{"formula": "Ba₃WN₄ (021) surface", "sg": "Pbca", "xc": "r²SCAN", "surface energy σ [J m-2]": 0.58}
{"formula": "CaV₂O₅", "sg": "Pmmn", "xc": "r²SCANh", "maximum local magnetic moment [μ_B]": 0.71, "μ_0M_s [T]": 0.00, "FM stabilisation energy against the most favourable competing order [meV per magnetic atom]": -15}
{"formula": "ScPdGa", "sg": "Pnma", "xc": "r²SCAN", "shear modulus of elasticity [GPa]": 36, "Young's modulus [GPa]": 97}
{"formula": "Ti₃Nb₂Ge₃ (0001) surface", "sg": "P6₃/mcm", "xc": "r²SCAN", "vacuum work function [eV]": 3.49}
{"formula": "Mg₄HgS₅ (112̄6) surface", "sg": "R3m", "xc": "r²SCAN", "remark": "may be polar", "surface energy σ [J m-2]": 0.76}
{"formula": "AlPSe₂S₂", "sg": "P222", "xc": "r²SCAN", "average volume per atom [Å3/atom]": 29.6}
{"formula": "SrGe₆N₈", "sg": "Imm2", "xc": "r²SCAN", "bulk modulus B [GPa]": 119}
{"formula": "Fe₄CoSi", "sg": "P4/mmm", "xc": "PBEsol+DMFT at 600 K with a fixed double counting", "magnetic-ion character at the poorer band edge in DMFT, set to 0 if gapless or if a wide band determines the gap [%]": 0.00, "average long-lived magnetic moment of the Fe atoms from DMFT [μ_B]": 1.45}